DFT results

[PET-MAD-S 1.6 (machine-learned potential)] LiAgAl2S4 in I-4: shear modulus (Hill average) = 21.96 GPa, Young's modulus (Hill average) = 58.08 GPa, elastic constant C11 = 74.52 GPa, elastic constant C12 = 41.03 GPa, elastic constant C13 = 46.90 GPa, elastic constant C33 = 71.67 GPa
[LDA] Ge9Si in R3m (remark: doubtful): mean electron mass = 0.11 electron masses
[PBEsol] NbIrZn in P-62m: bulk modulus = 227 GPa
[PBEsol] Cs2GeSeTe in P2_1/m: energy of formation = -0.8 eV per atom
[HSE06] Ba2Cu2HfSe3S2 in C2/m: computed band gap = 1.0 eV
[r²SCAN] LaLu3O6 in R3, in the unit cell of LaY3O6 (remark: without LO-TO splitting): top optical phonon = 571 cm⁻¹
[r2SCAN+D3(BJ)-ATM] Y2GaSi2 in Immm: density of states within about 0.2 eV of the Fermi level = 0.453 states/eV per atom
[PBEsol] Au2AgIn in I4/mmm: lattice constant a = 4.188 Å, lattice constant c = 8.133 Å, density = 14.36 g/cm³, mean distance to the nearest neighbour = 2.919 Å